Calculated properties

r²SCAN run on trigonal Zn2CaP2 (P-3m1) finished: theoretical band gap = 1.12 eV